Calculated properties

At the B3LYP level, a substitutional Au impurity at the Ta site in calcium pyrotantalate [Fd3̄m] (1 out of 8) shows a computed gap between filled and empty levels of 1.619 eV.
According to DFT (PBEsol), a substitutional Na impurity at the Pb site (next to 2 S, 1 Se and 3 Te) in Pb₅SSe₂Te₂ [Cm] (1 out of 15) has a computed gap between filled and empty levels of 0.000 eV.
According to PBEsol+D3, a neutral Be vacancy in KBe4As3 [P4/mmm] (32-atom cell) has a computed gap between filled and empty levels of 0.000 eV.
At the hybrid DFT (HSE06) level, a substitutional vanadium impurity at the Si site in sillimanite (Al₂SiO₅) [Pnma] (1 out of 4) shows a computed gap between filled and empty levels of 3.047 eV, a net spin moment of the cell of 1 μB and a largest spin moment on one atom of 0.765 μB.
According to hybrid DFT (HSE06), V substituting for Pb in PbSe2 [I4/mcm] (25% V) has a computed gap between filled and empty levels of 0.000 eV, a net spin moment of the cell of 3 μB and a largest spin moment on one atom of 2.726 μB.
According to DFT (PBEsol), Si substituting for P in MgCuP [P4/nmm] (25% Si) has a computed gap between filled and empty levels of 0.000 eV.
According to ωB97X, a neutral missing S atom (site 4 of 5) in Cr₃KS₅ [C2/m] (supercell of 36 atoms) (remark: not the ground state) has a computed gap between filled and empty levels of 5.288 eV, a net spin moment of the cell of 38 μB and a largest spin moment on one atom of 3.581 μB.
According to DFT (PBEsol), a substitutional Pd impurity at the Sn site in stannite-type silver zinc tin sulfide (1 out of 4) has a computed gap between filled and empty levels of 0.000 eV.
At the r2SCAN+rVV10 level, a substitutional Sb impurity at the S site (site 3 of 3) in PtZrS₃Se [P3m1] (1 out of 12) shows a computed gap between filled and empty levels of 0.000 eV.
According to MS1, a neutral missing W atom (next to 3 S and 3 Te) in Mo₂W₂S₅Te₃ [P3m1] (supercell of 48 atoms) has a computed gap between filled and empty levels of 0.000 eV.
At the hybrid DFT (HSE06) level, a substitutional N impurity at the C site in LiCO₂ [P2₁/c] (1 out of 8) shows a computed gap between filled and empty levels of 2.509 eV, a net spin moment of the cell of 1 μB and a largest spin moment on one atom of 0.309 μB.
According to DD-r2SCANH, Cd substituting for Tl in CsTlCl2 [R3m] (14.3% Cd) has a computed gap between filled and empty levels of 2.965 eV, a net spin moment of the cell of 1 μB and a largest spin moment on one atom of 0.372 μB.
According to hybrid DFT (HSE06), potassium hexafluorouranate(IV) [P6̄2m] has a computed gap between filled and empty levels of 3.535 eV and a largest spin moment on one atom of 1.966 μB.
According to DFT (r2SCAN), a neutral missing Sb atom (site 6 of 8) in Al₃In₅Sb₈ [Cm] (supercell of 48 atoms) has a computed gap between filled and empty levels of 0.000 eV.
At the DFT (r2SCAN) level, a neutral Se vacancy (site 1 of 3) in Hg3Se2Te [Pmm2] (24-atom cell) shows a computed gap between filled and empty levels of 0.114 eV.
At the TASK level, a neutral Cd antisite on the Te site (next to 1 Cd and 3 Mg) in Cd₃Mg₂Se₃Te₂ [Cm] (supercell of 30 atoms) shows a computed gap between filled and empty levels of 0.410 eV.